Calculated properties

F-covered Si(100)-p(2×1) with all dimers doubly occupied (one F per dimer Si), reacted hexafluoroacetylacetone (enol) (inserted into a surface Si-Si bond), at a coverage of 0.85/nm²; r2SCAN on r2SCAN+rVV10 geometries (remark: other products may be lower); change in the vacuum energy level from the adsorbate-free to the adsorbate-covered surface: 0.10 eV
amorphous In-Ga-Zn-O (In:Ga:Zn = 5:1:3), In atom (bonded to 5 O; 3.83 Å from the defect) at an O vacancy holding one H (charge -1; as H on metal; the missing O was bonded to 3 In and 1 Zn; nearest metals In at 1.6 Å, In at 2.0 Å, Zn at 2.1 Å, In at 2.7 Å and In at 3.4 Å); r2SCAN meta-GGA (remark: not checked against measurements; a learned potential made the glass; it may ionize in a larger cell; metals trap two of the electrons, and in HSE06 such forms are almost never as stable as charge +1; without the cell's charged background, about 0.2 eV higher per unit of positive charge; with the core hole its sign may differ); initial-state indium 1s core-electron binding energy minus its mean value in the film without defects: 0.00 eV; defect-induced initial-state shift in the In 1s binding energy of the same atom: -0.09 eV
4H-silicon carbide, zinc interstitial, 4H polytype, neutral charge state, directionally averaged; PBEsol (partly with r2SCAN force constants) + T-matrix and Boltzmann transport (remark: the same calculation in r2SCAN missed its lab check; from a small supercell, whose images affect the defect strongly); 300 K lattice thermal conductivity at a defect density of 1E17 cm-3: 422 W/(m·K); phononic thermal conductivity at 300 K with 1 × 10¹⁸ defects per cubic centimeter: 401 W/(m·K); lattice thermal conductivity at 300 K for a defect concentration of 1 × 10¹⁹ cm⁻³: 307 W/(m·K); lattice contribution to the thermal conductivity at 300 K with 1 × 10²⁰ defects per cm³: 146 W/(m·K)
bare (111)-oriented aluminum surface, W atom (in F4W; bonded to 4 F, and to Al of the surface) of the adsorbed product of the step WF5* → WF4* + F* (earlier: WF6 dissociates at its bond to F), at a coverage of 0.91/nm²; r2SCAN on r2SCAN+rVV10 geometries (remark: not fully relaxed in its magnetic state; may be in another magnetic state; the product may have lower forms); ground-state q_Bader(W): 0.29 e; net Bader charge of the core-ionized tungsten atom, core-hole charge included: 0.20 e; ground-state local spin moment of W: 0.06 μB; W local magnetic moment (spin part, with core hole): 1.20 μB; adsorbate Bader electron gain in the core-hole state (overstates charge transfer): 1.03
CH3CH(CH3)NCHCNC(CH3)CH3* → CH3CH(CH2)NCHCNC(CH3)CH3* + H* on Co/Si-terminated CoSi2(110); optB88-vdW//rev-vdW-DF2 (remark: not checked against measurements); reaction energy for separately adsorbed reactants and products: 0.23 eV
ZnInGaO4 (R3m), Se on O's site, ordered model, (1 Ga + 3 Zn)-coordinated O site, neutral, 1e20 defects/cm³; r2SCAN + T-matrix and Boltzmann transport (remark: this method missed its lab check; the real, disordered material conducts heat much less well); mode-averaged phonon-defect scattering rate at ν = 1.5 THz: 4.1 ns⁻¹
orthorhombic dinickel silicide (Ni2Si) (#62), Co2Si-type, b < a < c, (010)[100] shear, all other stress components relaxed; r2SCAN meta-GGA; energy increase ΔE relative to the unsheared crystal at 1.4% shear strain: 0.5 meV per atom; energy increase ΔE relative to the unsheared crystal at 3.5% shear strain: 3.4 meV per atom; energy increase ΔE relative to the unsheared crystal at 7% shear strain: 12.9 meV per atom; energy increase ΔE relative to the unsheared crystal at 10.5% shear strain: 26.8 meV per atom; energy increase ΔE relative to the unsheared crystal at 11.4% shear strain: 30.5 meV per atom; energy increase ΔE relative to the unsheared crystal at 12.2% shear strain: 34.3 meV per atom
monoclinic hafnium oxide, complex formed by hafnium-site aluminum and hafnium-site niobium, charge -1, spin 1/2, about C1 symmetry, nucleus: O with 1 Nb at 2.02 Å and 2 Hf at 2.08 to 2.12 Å, 2.02 Å from the atom with the most spin; HSE06 hybrid DFT; isotropic part of the ¹⁷O hyperfine tensor: 3.78 MHz; ¹⁷O anisotropic HFCC A_aniso (A∥ = A_iso + 2A_aniso): -3.75 MHz; ¹⁷O C_Q: -1.42 MHz; EFG asymmetry (V_xx − V_yy)/V_zz: 0.66; Voronoi atomic spin population ρ: 0.029 electrons; p-orbital spin population in the atom's PAW sphere: 0.003 electrons
the gas-phase dissociation Co(MeCp)(chd) → Co(MeCp) + chd, chd: 1,3-cyclohexadiene; PBE0-D3(BJ)//ωB97X-D3(BJ) (remark: not checked against measurements); bond dissociation energy at 0 K: 2.51 eV
the reaction Al(CH3CH(CH2)CH3)3* → Al(CH3CH(CH2)CH3)2* + CH3CH(CH2)CH3* on Al/Ni-terminated NiAl(110) precovered with 7.3 CO per nm², 1.64 nm² cell; RPBE//rev-vdW-DF2 (remark: the barrier may be far too high, as the top wasn't joined to the reactant; any barrier to entering the layer is left out; no saddle, as the path falls straight to the products); maximum energy along the proposed reaction path, relative to the gas-phase reactant: 2.61 eV
amorphous In-Ga-Zn oxide (In:Ga:Zn = 3:2:1), O atom (bonded to 3 In and 1 Zn; 2.85 Å from the defect) at an O vacancy (charge +2; the missing O was bonded to 1 In, 1 Ga and 1 Zn; nearest metals In at 2.2 Å, Ga at 2.5 Å, Zn at 2.7 Å, Zn at 2.7 Å and In at 3.5 Å); r2SCAN meta-GGA (remark: such values missed their lab check; a learned potential made the glass); ¹⁷O C_Q: 3.21 MHz; electric-field-gradient (EFG) asymmetry η: 0.16
the transition state of the gas-phase ligand exchange NiCl2 + SiH3N(CH3)2 → Ni(N(CH3)2)Cl + SiH3Cl, triplet path; ωB97X-D3(BJ); imag. freq. (abs. value): 153 cm-1; Σq_Hirshfeld (atoms of reactant 1): -0.04 e; net spin population (α − β) on the first reactant moiety: 1.74